Calculated properties

With DFT-PBEsol, we obtain for niobium diphosphide (C2/m, no. 12) a mean distance from the Nb site to its 11 nearest neighbours of 2.734 Å.